At the r2SCAN level, a (011̄2) slab of BaSr₃In₆Ga₂Ge₁₅ [#146] (remark: may be polar) shows a surface energy γ of 0.71 J m-2.
At the r2SCAN level, a (001) slab of BeAu₂SiTe₄ [#82] (remark: may be polar) shows a surface energy γ of 0.29 J m-2.
According to r2SCAN+rVV10, a (101) slab of Cd₃Se₂S [#9] has a surface energy γ of 0.51 J m-2.
According to r2SCAN, the (011) surface of (B4P5H20)(BF4) [P1] has a surface energy γ of 0.12 J m-2.
At the PBEsol level, a (221) slab of AgIn₃ [#221] shows a surface energy γ of 0.46 J m-2.
At the r2SCAN+rVV10 level, a (100) slab of InAlTe₂ [#140] shows a surface energy γ of 0.29 J m-2.
At the r2SCAN level, a (331) slab of half-Heusler LuNiBi (without spin polarization) (remark: may be polar) shows a surface energy γ of 1.41 J m-2.
According to r2SCAN, a (010) slab of cesium metatitanate [#64] has a surface energy γ of 0.15 J m-2.
According to r2SCAN, the (100) surface of SrLaAlTiO6 [F-43m] (remark: may be polar) has a surface energy γ of 1.57 J m-2.
At the r2SCAN level, a (112) slab of AuVO₃ [#74] shows a surface energy γ of 0.33 J m-2.
According to r2SCAN+U, a (112̄3) slab of PbBiFeHfO₆ [#146] (remark: may be polar) has a surface energy γ of 1.05 J m-2.
At the r2SCAN+rVV10 level, a (411) slab of Ag₃Sn₃Ge₂P₆ [#217] (remark: perhaps lowered by a distortion) shows a surface energy γ of 0.91 J m-2.